First-principles data

[r2SCAN] silver aluminum gallium telluride (Ag₂AlGaTe₄) (Pc, No. 7): average volume per atom = 31 A^3/atom